Calculated properties

Within BLYP, CaLaIr3Rh (R-3m) (on the lattice of SrCaIr3Rh) is found to have a theoretical energy band gap of 0.00 eV.